{"compound": "Ca2 Ir1 Sn8", "space_group": "P4/mmm", "method": "GGA-PBEsol", "electronic density of states near the Fermi level (within about 0.4 eV) [states/eV per atom]": 0.385}
{"compound": "Mg1 Ni8 Y3", "space_group": "Cm", "system": "neutral nickel-site vacancy (V(Ni)) (site 2 of 4), supercell size: 36 atoms, reference: pure elements", "method": "BEEF-vdW", "remark": "doubtful: it includes the strain energy of another functional's geometry", "defect formation energy [eV]": 1.89}
{"compound": "SrAu6Ga2", "space_group": "C2/m", "system": "neutral Au-on-Sr antisite, 36-atom cell, from the pure elements", "method": "HSE", "remark": "doubtful: it includes the strain energy of another functional's geometry", "defect formation energy [eV]": 3.60}
{"compound": "Pd8Au3", "space_group": "C2/m", "system": "Ag substituting for Au (next to 12 Pd), 1 in 9", "method": "GGA-PBEsol", "energy of substitution [eV]": 0.15}
{"compound": "Ti5MnRh4", "space_group": "P4/mmm", "system": "(110) surface, 6.3 Å film", "method": "GGA-PBEsol", "remark": "doubtful", "DOS spin polarization near E_F [%]": -9.41}
{"compound": "Al1 Ca1 Pt1", "space_group": "P-62m", "system": "(10-10) slab, 11.8-Å-thick slab", "method": "GGA-PBEsol", "remark": "doubtful", "electronic density of states near the Fermi level (within about 0.2 eV) [states/eV per atom]": 0.488}
{"compound": "Se6 Te1 Ti2", "system": "polonium incorporated on the tellurium sublattice (Po(Te)) in a sheet, sublattice concentration 1/5", "method": "r²SCAN", "length of lattice vector a [Å]": 3.702, "lattice constant b [Å]": 19.58, "thickness between the outermost atoms [Å]": 3.197, "average distance from the impurity site to the 6 nearest atoms [Å]": 2.827, "change in the in-plane area per atom [%]": 0.488}
{"compound": "Cu1 O1", "space_group": "P4_2/mmc", "method": "LDA", "electronic density of states near the Fermi level (within about 0.4 eV) [states/eV per atom]": 0.563}